Computed values

1. La2MnNiO6 (P21/c), (010) surface, 10.8 Å film: BEEF-vdW ionization potential 5.33 eV